Simulation summary

Calculations on CsTaOBr4 [C2] with DFT (PBEsol) yield a mean electronic relative permittivity of 4.134 and a long-wavelength refractive index (mean over directions) of 2.033.

Calculations on HfTeHBr [R3m] with r2SCAN+D3(BJ) yield a hole mass (harmonic mean over directions) of 0.688 m_e.

Calculations on ScGa2N3 [Immm] with PET-OMat-S (machine-learned potential) yield a volume of 10.4 Å³/atom.

Calculations on CuBSSe [I2_12_12_1] with DFT (PBEsol) yield a static permittivity of 10.4.